Computed values

| Compound | Case | Theory | Remark | Ea relative to separately adsorbed reactants [eV] |
|---|---|---|---|---|
| surface reaction MoCl5(ads) + H(ads) → MoCl4(ads) + HCl(ads) on Mo(110) bearing 10.7 preadsorbed H per nm² | 1.12 nm² cell | RPBE//rev-vdW-DF2 | the layer rearranges into a higher form than its reference, and a lower one may exist; an adsorbed state may be short-lived; it may split as it lands; a ligand has nearly left the adsorbed molecule; only an estimate, as no saddle converged | 1.61 |
| surface reaction CH2CHCCH2O(ads) + O(ads) → CHCHCCH2O(ads) + OH(ads) on Ru(10-11) | - | RPBE//rev-vdW-DF2 | - | 1.30 |